DFT results

Within ωB97X-D3(BJ), the TS of the protolysis SiBr2I2(g) + HI(g) → SiBrI3(g) + HBr(g) (singlet reaction channel) is found to have an abs(ν_imag) of 422 cm^-1, an additional inter-reactant Br–I bond distance of 3.31 angstrom, a Mayer bond order of the extra bromine–iodine bond connecting the two reactant fragments of 0.12 and a net charge of the first reactant fragment from Hirshfeld population analysis of 0.04 e.

A substitutional Ga impurity at the Al site paired with a vacancy on the Al sublattice in alpha-alumina (R-3c) (charge 0, spin 3/2, about C1 symmetry, nucleus: O with 2 Al at 1.87 to 1.93 Å and 1 Ga at 2.03 Å, with the most spin) was studied in DD-PBE0 on HSE06 geometries (remark: a state with opposed spins is lower; the ground state is unsure), where its a_iso(¹⁷O) equals -18.0 MHz, its A_dip(¹⁷O) (A∥ = A_iso + 2A_dip) equals -42.3 MHz, its ¹⁷O quadrupole coupling constant equals -14.0 MHz and its Voronoi spin population of the atom equals 0.825 electrons.

Within r2SCAN+rVV10//rev-vdW-DF2, solid Al(C8H11N2)2(Me) (C8H11N2 has SMILES CC(C)N=Cc1ccc[n-]1) (crystalline molecular solid, P21/c symmetry, primitive-cell Z = 8) (remark: the same calculation in rev-vdW-DF2 missed its lab check on differences between like compounds) is found to have a static sublimation energy without vibrational contributions of 141.0 kJ/mol and a ΔH_sub(298 K) estimated as ΔE_static − 2RT of 136.0 kJ/mol.

Within LAK on r2SCAN geometries, Al-site-doped AlP (F-43m) with 7.6×10²⁰ Si atoms per cm³ (3.12% of that sublattice) (neutral dopants in a periodic supercell, undoped r2SCAN lattice parameters, without SOC) (remark: not checked against measurements) is found to have a valence-band shift ΔE_v relative to the undoped crystal, aligned at the host cores of -0.034 eV, a spectral weight retained by the valence band edge of 99 %, a projection of the VBM state onto Si of 0.3 %, a shift of the conduction band minimum on doping, referenced to the host atomic cores of -0.064 eV, a Bloch character retained by the conduction band edge of 97 % and a Si-projected weight of the conduction-band edge of 4.5 %.

Within DD-r2SCAN, a substitutional Sr impurity at the Hf site paired with an interstitial Li atom in monoclinic hafnium oxide (P2_1/c) (most favourable atomic arrangement for each defect charge) (remark: not checked against measurements) is found to have a relaxation volume in charge state -1 with the Fermi level at the valence band maximum of 17.2 Å³, a relaxation volume ΔV_rel of the -1 charge state, Fermi energy at the conduction band edge of 15.9 Å³, a biaxial strain coefficient of the formation energy ((001) plane, tensile strain positive) in charge state -1, Fermi energy at the valence-band maximum of -335 meV/% and a slope of defect formation energy vs. tensile strain, uniaxial stress along [100], charge -1, Fermi level at the valence band edge of -171 meV/%.

An O atom (bonded to 1 Ga and 3 Zn at 1.87 to 2.15 Å) (the higher in coupling of 2 such) in gallium zinc oxide (amorphous, 1 Ga per 2 Zn) (non-defective cell, melt-quench realization 5) was studied in LAK on r2SCAN geometries (remark: such values missed their lab check; a learned potential made the glass), where its ¹⁷O quadrupolar coupling constant C_Q equals 2.15 MHz.

Within r2SCAN on r2SCAN+rVV10 geometries, an O atom (bonded to H and C, and to 2 Ta of the surface) of intact adsorbed hexafluoroacetylacetone (enol) on bare Ta(110) (coverage 0.81 per nm²) is found to have a ground-state Bader charge of O of -1.23 e, a final-state partial charge on O from Bader analysis, including the charge of the core hole of -0.82 e and a Bader electrons gained by the adsorbate upon core-hole creation (overestimates the charge transfer) of 0.60.

an added oxygen atom in amorphous Cu50Ta50 (most favorable site in a single supercell, 2.02, 2.05, 2.09 and 2.11 Å from nearby Ta atoms, zero-point energy not included) was studied in PBEsol on rescaled r2SCAN geometries (remark: not checked against measurements; a learned potential made the glass), where its solution energy E_sol at the lowest-energy site (per atom, referenced to triplet O2 gas) equals -3.94 eV.

Mo(PF3)6(ads) → Mo(PF3)5(ads) + PF3(ads) on Si-terminated MoSi2(112) (tetragonal phase) precovered with 1.2×10¹⁴ N(CH3)2 per cm² (slab cell with a surface area of 1.65 nm²) was studied in harmonic transition-state theory on r2SCAN+rVV10//rev-vdW-DF2 (remark: the same calculation in rev-vdW-DF2 missed its lab check on clean surfaces' barriers; may be too fast, as any rise to the separated fragments isn't counted), where its log10 of the forward rate coefficient in s⁻¹ at 200 °C equals -2.3, its log10 of the forward rate coefficient in s⁻¹ at 300 °C equals 0.4, its log10 of the forward rate coefficient in s⁻¹ at 400 °C equals 2.4 and its log10 of the reactive sticking probability at 300 °C, assuming no blocking by the layer equals -11.4.

gas-phase ligand exchange between GeH2(CH3)2 and Al(CH3)3 to form GeH(CH3)3 and AlH(CH3)2 was studied in r2SCAN-D4//ωB97X-D3(BJ) (remark: not checked against measurements), where its ΔH‡(298 K) relative to separated reactants on the singlet surface equals 80.7 kJ/mol.

The removal of one surface atom as NH3(g) on GaN(10-10), with one F on each top Ga and one H on each top N, after adsorbing 6.1 HF per nm² (0.99 nm² cell) was studied in r2SCAN+rVV10 (remark: not checked against measurements; a rebuilt layer, which a real surface needn't reach; an upper bound), where its E_removal (easiest site found, any ligands from the surface) equals 1.51 eV.

An interstitial W atom in ZB gallium arsenide (charge +3, spin 3/2, about Td symmetry, nucleus: Ga with 4 As at 2.43 to 2.51 Å, 4.73 Å from the atom with the most spin, mean of 12 alike) was studied in DD-PBE0 on HSE06 geometries, where its Voronoi spin population of the atom equals 0.006 electrons.